Simulation summary

We ran PBEsol on rocksalt MgO with 4 Mg replaced by Be in a supercell of 16 formula units (one quasi-random cell, (001) film clamped to the lattice of NbN, space group P1, pseudocubic axes a ≤ b, single domain at 0 K and fixed strain) (remark: not checked against measurements; the rock-salt cell is far from its ideal form; the film keeps a shear from its dopants' order; r2SCAN+rVV10 missed a lab check of how strain shifts anatase's soft mode; r2SCAN+rVV10 misses the rise in permittivity seen in real (Be,Mg)O films) and found that its polarization induced by 1 MV/cm (normal to the film, in the softer sense) is 0.66 μC/cm² and its energy density stored at 1 MV/cm (normal to the film, in the softer sense) is 0.33 J/cm³.